Calculated properties

hexagonal rubidium telluride Rb₂Te₂ (space group P-62m, no. 189) | phonons at Γ and the response to a field (r2SCAN+rVV10) | static dielectric constant used in AMSET: 5.8 | effective polar phonon frequency in energy units: 13 meV
orthorhombic barium palladium oxide Ba₂PdO₃ (space group Immm, no. 71) | r2SCAN+rVV10 | E_form: -2.3 eV/atom
monoclinic Zn₃SeS₂ (space group Cc, no. 9) | HSE06 | calculated Eg^dir: 2.90 eV | theoretical density: 4.48 g/cm³ | energy above the convex hull of competing phases: 6 meV atom⁻¹
tetragonal zinc gold aluminum sulfide Zn₂AuAlS₄ (space group I-42m, no. 121) | HSE06 | calculated Eg: 2.5 eV
monoclinic In₂Se₃ (indium(III) selenide) (space group Cc, no. 9), temperature: 600, bands: hse06, carriers: holes, doping: 19 | phonons at Γ and the response to a field (r2SCAN+rVV10) | static dielectric constant used in AMSET: 11.3 | effective polar phonon frequency in energy units: 18 meV
orthorhombic ZrAsTe (space group Immm, no. 71) | r2SCAN | cell volume per atom: 24 Å³ per atom
half-Heusler ScPtSb (space group F-43m) | Meep, on r2SCAN+rVV10 with the gap of HSE06 | WGP extinction ratio at 193 nm: 25.1 dB | transmittance of the wire-grid polariser at a wavelength of 193 nm: 32 %
C2F4 (space group P21/c), (011) surface | r2SCAN+rVV10 | VBM depth below vacuum: 6.3 eV
La4ZrN5 (space group C2/m) | Meep, on r2SCAN | WGP extinction ratio at 248 nm: 36.6 dB | transmittance of the wire-grid polariser at a wavelength of 248 nm: 42 %
Mg2Ni2Sn (space group Immm) | phonons alone in r2SCAN, at 300 K | electron mean free path λ at 300 K (r2SCAN): 11.7 nm
orthorhombic calcium cadmium oxide Ca₃CdO₄(100) (space group Pmmn, no. 59) | r2SCAN+rVV10 | surface energy: 0.8 J/m^2
monoclinic Na₃SbO₄ (sodium orthoantimonate) (space group P2/c, no. 13) | r2SCAN+rVV10 | E_form: -1.9 eV/atom [expt.: Na3SbO4 (phase not stated): formation enthalpy -352 kcal/mol (298 K)]
orthorhombic titanium vanadium oxide TiVO₄ (space group Cmmm, no. 65) | r2SCAN+U | calculated Eg^dir: 1.11 eV
monoclinic cesium indium sulfide CsIn₅S₈(201) (space group C2/m, no. 12) | r2SCAN+rVV10 | surface energy: 0.4 J/m^2
P2-sodium cobalt oxide (space group P6₃/mmc, no. 194) | r2SCAN+rVV10 | magnetic moment per atom: 0.0 μB per atom
C15 GdRh₂ | r2SCAN, with independent particles | extinction coefficient κ of the film at a wavelength of 365 nm: 2.94 | film RI at 365 nm: 2.29
orthorhombic Y₃Si₅ON₉ (space group Pbcm, no. 57) | a photodiode's simulation (drift-diffusion, with HSE06's gap and AMSET on r2SCAN's bands) | photodiode f_3dB: 1.44 GHz | efficiency-bandwidth product: 1.44 GHz | saturation current density J_sat: 126.2 A/cm² | QE (λ = 193 nm): 100 %
hexagonal gallium titanium nitride GaTi₄N₃ (space group P6₃/mmc, no. 194) | a learned potential, quasi-harmonic to first order, on a structure that the potential relaxed and DFT didn't | MLIP-predicted CLTE at T = 300 K, averaged over the three axes: 6.9 ×10⁻⁶ K⁻¹ | linear thermal expansivity α averaged over 300–1000 K with a machine-learned force field: 8.3 ×10⁻⁶ K⁻¹ | thermodynamic Grüneisen parameter at 300 K computed with a machine-learned interatomic potential: 1.55 | αV KT (300 K, ML potential): 4.35 MPa/K | lattice thermal expansion coefficient (1/a)(da/dT) at 300 K with an ML potential: 6.9 ×10⁻⁶ K⁻¹ | linear thermal expansivity parallel to b at T = 300 K (machine-learned force field): 6.9 ×10⁻⁶ K⁻¹
hexagonal intermetallic HfCoGa (space group P-62m, no. 189) | r2SCAN+DMFT at 600 K with a fixed double counting (remark: with mostly assumed scattering) | paramagnetic-state electron thermal conductivity at 600 K from dynamical mean-field theory: 18.2 W/mK
monoclinic Mg₂SbN₃ (space group C2/m, no. 12) | HSE06 | E_form: -0.4 eV/atom
BaPd8As4 (space group I4/m) | r2SCAN | intermediate principal plasma energy normalized to the largest: 1 | fraction of incident solar radiation absorbed by a flat surface: 41 % | T_vis (daylight, 10 nm thick film): 36 % | LSPR quality factor −ε′/ε″ (λ = 633 nm): 0.46 | R(633 nm): 59 % | reflectance difference between polarizations at 633 nm: 2 points
CsPaO3 (space group Pm-3m) | r2SCAN | cell volume per atom: 17 Å³ per atom
triclinic strontium molybdenum nitride Sr₅Mo₂N₇(111) (space group P-1, no. 2) | r2SCAN+rVV10 | VBM depth below vacuum: 1.7 eV
langasite-type STGS | r2SCAN | phononic thermal conductivity κph parallel to the crystallographic a axis at 300 K from the BTE at the r2SCAN level: 1.41 W/mK | component of the lattice thermal conductivity tensor along b at 300 K (DFT-r2SCAN, BTE): 1.41 W/mK | c-axis κ_lat at 300 K from first-principles Boltzmann transport (r²SCAN): 2.31 W/mK | phonon MFP at 50% of cumulative κL at 300 K from the Boltzmann transport equation with r2SCAN: 11.3 nm | isotropic average of the lattice thermal conductivity tensor at 300 K without isotopic disorder (phonon Boltzmann equation, r2SCAN meta-GGA): 1.72 W/mK | relative weight of four-phonon processes in the scattering of heat-conducting phonons at 300 K (r2SCAN Boltzmann transport): 15.0 %